First-principles data

GaSb in Pa-3, +1.6% biaxial strain in the (111) plane, other dimensions held; r2SCAN; nearest-neighbor distance averaged over all atoms 2.642 Å; shortest Ga–neighbor distance in the first coordination shell 2.637 Å; longest Ga–neighbour distance in the first coordination sphere 2.748 Å
NbPt3 in Pmmn, +1% biaxial strain in the (100) plane, other dimensions held; r2SCAN; nearest-neighbor distance averaged over all atoms 2.795 Å; shortest Pt–neighbor distance in the first coordination shell 2.779 Å; longest Pt–neighbour distance in the first coordination sphere 2.878 Å